First-principles data

| crystal | symmetry | system | functional | remark | result |
|---|---|---|---|---|---|
| zinc-blende SiGe | F-43m | (111) in-plane biaxial strain of +0.5% | LDA | - | E_strain 0.641 meV/atom; mean in-plane stress σ∥ (positive = tensile) 0.946 GPa |
| AcZn2PN4 | I-42m | +2.25% biaxial strain in the (100) plane, other dimensions held | r2SCAN | without LO-TO splitting | ω_max(Γ) 821 cm^-1 |